DFT results

HSE predicts that AgIn2Pt (space group P4/mmm) (remark: doubtful) has a ⟨vF⟩ of 10.67 10⁵ m/s.
HSE gives CdSn (space group Pm-3m) (remark: doubtful) a ⟨vF⟩ of 13.99 10⁵ m/s.
HSE gives Ca2PdPt (space group Fm-3m) (remark: doubtful) a ⟨vF⟩ of 6.987 10⁵ m/s.
r2SCAN+SOC predicts that InK2Sr (space group P4/mmm) (remark: doubtful) has a ⟨vF⟩ of 2.812 10⁵ m/s.
LDA (VWN) predicts that Nb2ScZn (space group P4/mmm) (remark: doubtful) has a ⟨vF⟩ of 2.499 10⁵ m/s.
N12-SX predicts that Mg3Cd (space group Pm-3m) (remark: doubtful) has a ⟨vF⟩ of 11.97 10⁵ m/s.
HSEsol gives AlGeMn2 (space group I4mm) (ε_[110] = +2%, uniaxial) a ⟨vF⟩ of 3.725 10⁵ m/s, an E(ε) − E(0) of 4.903 meV atom⁻¹ and a stress along the uniaxial loading direction (positive for tension) of 6.115 GPa.
GGA-PBEsol gives Ga2InZn (space group P4/mmm) (keeping the InGa2Sn lattice) (remark: doubtful) a ⟨vF⟩ of 10.41 10⁵ m/s.
HSE gives AgGaZn2 (space group P4/mmm) (remark: doubtful) a ⟨vF⟩ of 11.07 10⁵ m/s.
WC gives LuSi (space group Cmcm) (remark: doubtful) a ⟨vF⟩ of 4.989 10⁵ m/s.
optB88-vdW gives AgCa2In (space group P4/mmm) (remark: doubtful) a ⟨vF⟩ of 5.294 10⁵ m/s.
r²SCAN predicts that AsCaPt (space group P-6m2) (remark: doubtful) has a ⟨vF⟩ of 6.428 10⁵ m/s.
LDA (VWN) gives InSrZn2 (space group F-43m) (remark: doubtful) a ⟨vF⟩ of 9.829 10⁵ m/s.
GGA-PBEsol gives Ba2CuIr (space group R3m) (remark: doubtful) a ⟨vF⟩ of 2.760 10⁵ m/s.
r2SCAN+rVV10 gives hexagonal close-packed Rh (at 4 GPa) (remark: doubtful) a ⟨vF⟩ of 4.045 10⁵ m/s.
GGA-PBEsol predicts that MgNb2Sc (space group P4/mmm) has a ⟨vF⟩ of 2.683 10⁵ m/s, a single-crystal elastic constant C11 of 111.2 GPa, a single-crystal elastic constant C12 of 113.6 GPa, a single-crystal elastic constant C13 of 91.59 GPa, a single-crystal elastic constant C33 of 130.2 GPa and a single-crystal elastic constant C44 of 64.78 GPa.